Computed values

compound; space group; case; functional; remark; Li 1s core-level binding energy shift relative to substitutional Li on the Ga site in charge state -2 [eV]; initial-state contribution to the Li 1s core-level shift relative to substitutional Li on the Ga site in charge state -2 [eV]; final-state contribution to the Li 1s core-level shift relative to Li on the Ga site in charge state -2 [eV]
beta-gallium oxide; C2/m, #12; Hf–Li defect pair (Hf(Ga)–Li(Ga)), charge -1, on the Ga site with 6 O at 1.94 to 2.07 Å, atom: Li with 6 O at 1.96 to 2.36 Å, part of the defect; r2SCAN ΔSCF; such values missed their lab check, which had only other elements; 0.56; 0.58; -0.02